We ran DFT (PBEsol) on a neutral niobium vacancy (VNb) (site 4 of 5) in Nb12Pd3In (space group Pmmm, #47) (32-atom cell) and found that its electronic density of states near the Fermi level (within about 0.4 eV) is 1.061 states/eV per atom.
We ran vdW-DF3-opt1 on Ta2V2C3 (space group P-1, #2) and found that its electronic density of states near the Fermi level (within about 0.4 eV) is 0.495 states/eV per atom.
When titanium at the scandium position (TiSc) (11-fold site) in Sc6RuP2 (space group P31m, #157) (1 in 18) is calculated with mBEEF, the electronic density of states near the Fermi level (within about 0.4 eV) is 0.891 states/eV per atom.
When Mo3ReS5Se3 (space group Cm) is calculated with HISS, the electronic density of states near the Fermi level (within about 0.4 eV) is 0.182 states/eV per atom.
When La6IrCo (space group P-1, #2) is calculated with HSE06 hybrid DFT, the electronic density of states near the Fermi level (within about 0.4 eV) is 0.825 states/eV per atom.
When neutral hydrogen at an interstitial site (H_i) in Ti2Pt2Pd (space group P4/mbm, #127) (30-atom cell) is calculated with DFT (PBEsol), the electronic density of states near the Fermi level (within about 0.4 eV) is 0.733 states/eV per atom.
When MnNi5P (space group P4/mmm, #123) is calculated with HSE06 hybrid DFT, the electronic density of states near the Fermi level (within about 0.4 eV) is 0.280 states/eV per atom, the spin polarisation near the Fermi level is -6.55 % and the maximum spin magnetic moment on a single atom is 4.143 Bohr magnetons.
When Hg substituting for Au (next to 2 Au, 3 In and 4 Sb) in Au4In3Sb (space group Pmm2) (1 in 16) is calculated with SCAN+rVV10, the electronic density of states near the Fermi level (within about 0.4 eV) is 0.320 states/eV per atom.
We ran DFT (PBEsol) on a neutral phosphorus-on-silicon antisite defect (PSi) in Nb5Si2P (space group Fmmm, #69) (32-atom cell) and found that its electronic density of states near the Fermi level (within about 0.4 eV) is 0.536 states/eV per atom.
We ran vdW-DF3-opt1 on a neutral selenium vacancy (VSe) (3-fold site) in Zr5P2Se4 (space group C2/m, #12) (33-atom cell) and found that its electronic density of states near the Fermi level (within about 0.4 eV) is 0.425 states/eV per atom.
When a neutral phosphorus vacancy (VP) in CrPd5P (space group P4/mmm, #123) (28-atom cell) is calculated with vdW-DF2, the electronic density of states near the Fermi level (within about 0.4 eV) is 0.962 states/eV per atom, the spin polarisation near the Fermi level is 47.69 %, the total spin moment ms of the cell is 13.31 Bohr magnetons and the maximum spin magnetic moment on a single atom is 3.267 Bohr magnetons.
When mercury at the gallium position (HgGa) in TaPd9Ga2 (space group P4/mmm, #123) (1 in 8) is calculated with r2SCAN+rVV10, the electronic density of states near the Fermi level (within about 0.4 eV) is 0.480 states/eV per atom.
We ran HISS on a neutral rhodium vacancy (VRh) (site 2 of 4) in kingstonite (Rh3S4) (42-atom cell) and found that its electronic density of states near the Fermi level (within about 0.4 eV) is 0.217 states/eV per atom.
We ran MS-B86bl on a neutral vanadium-on-titanium antisite defect in TiV2N (space group P4/nmm, #129) (32-atom cell) and found that its electronic density of states near the Fermi level (within about 0.4 eV) is 0.784 states/eV per atom.
When a neutral silver vacancy (VAg) (next to 2 Ag, 6 In and 2 Sn) in Ag3In5Sn (space group Cm, #8) (27-atom cell) is calculated with r2SCAN+SOC, the electronic density of states near the Fermi level (within about 0.4 eV) is 0.390 states/eV per atom.
We ran DFT (PBEsol) on CsKAg2F6 (space group I422) and found that its electronic density of states near the Fermi level (within about 0.4 eV) is 0.262 states/eV per atom.
We ran DFT-LDA on Pb substituting for In in Ca2Zn2In (space group P4/mbm) (1 in 6) and found that its electronic density of states near the Fermi level (within about 0.4 eV) is 0.598 states/eV per atom.
When calcium at the strontium position (CaSr) in Ba3SrPt (space group R-3m, #166) (1 in 7) is calculated with DFT (PBEsol), the electronic density of states near the Fermi level (within about 0.4 eV) is 0.778 states/eV per atom.
When Rh4InSe8 (space group F-43m, #216) is calculated with HSE03, the electronic density of states near the Fermi level (within about 0.4 eV) is 0.494 states/eV per atom.
We ran r2SCAN meta-GGA on Ag2Cu2Al (space group P3m1, #156) and found that its electronic density of states near the Fermi level (within about 0.4 eV) is 0.279 states/eV per atom.
When a neutral selenium vacancy (VSe) (next to 2 Hf and 1 Ta) in HfTaSnSe6 (space group Cm, #8) (27-atom cell) is calculated with r2SCAN+D3(BJ), the electronic density of states near the Fermi level (within about 0.4 eV) is 0.226 states/eV per atom.
We ran DFT (PBEsol) on palladium at the platinum position (PdPt) (site 3 of 3) in Co3Pt5 (space group P4/mmm, #123) (20% Pd) and found that its electronic density of states near the Fermi level (within about 0.4 eV) is 1.080 states/eV per atom, its spin polarisation near the Fermi level is -48.67 %, its total spin moment ms of the cell is 7.61 Bohr magnetons and its maximum spin magnetic moment on a single atom is 2.015 Bohr magnetons.
When zirconium at the tantalum position (ZrTa) in TaNbW2 (space group F-43m, #216) (25% Zr) is calculated with HISS, the electronic density of states near the Fermi level (within about 0.4 eV) is 0.695 states/eV per atom.
When Ca substituting for Ru in RuO2 (space group Pa-3) (1 in 8) is calculated with OFR2, the electronic density of states near the Fermi level (within about 0.4 eV) is 0.615 states/eV per atom.
When MgCdZr6 (space group Cmmm, #65) is calculated with WC, the electronic density of states near the Fermi level (within about 0.4 eV) is 1.016 states/eV per atom.
When CuAl2-type AgIn2 is calculated with r2SCAN+rVV10, the electronic density of states near the Fermi level (within about 0.4 eV) is 0.366 states/eV per atom.
We ran r2SCAN meta-GGA on a neutral Co vacancy in Nb2IrCo3 (space group P63/mmc) (36-atom cell) (remark: doubtful: the cells may be in different spin or electronic states, so their differences needn't come from the stated change) and found that its electronic density of states near the Fermi level (within about 0.4 eV) is 1.123 states/eV per atom and its total spin moment ms of the cell is 27.98 Bohr magnetons.
We ran v2-sregTM on HfTiS2 (space group Imm2, #44) and found that its electronic density of states near the Fermi level (within about 0.4 eV) is 0.204 states/eV per atom.
When rubidium cobalt fluoride (space group P4/mmm, #123) is calculated with r2SCAN-L (remark: doubtful: the run may have ended in a false, metastable or unconverged electronic or spin state), the electronic density of states near the Fermi level (within about 0.4 eV) is 0.718 states/eV per atom.
When Au substituting for Pt in Ir2Rh9Pt (space group P4/mmm) (1 in 4) is calculated with HSEsol, the electronic density of states near the Fermi level (within about 0.4 eV) is 0.920 states/eV per atom.
We ran HISS on potassium at the barium position (KBa) in Ba2Zn2SiSn (space group P-6m2, #187) (1 in 8) and found that its electronic density of states near the Fermi level (within about 0.4 eV) is 0.182 states/eV per atom.
We ran OFR2 on hafnium at the zirconium position (HfZr) in ZrPtPd2 (space group P4/mmm, #123) (1 in 8) (remark: doubtful: the average over energy may be far from the value at the Fermi level itself, and can even change the other way) and found that its electronic density of states near the Fermi level (within about 0.4 eV) is 0.484 states/eV per atom.